Computed values

Calculations on Ta2S5 (C2/c) with DFT (PBEsol) (remark: doubtful) yield a mean electron effective mass of 0.24 m_e.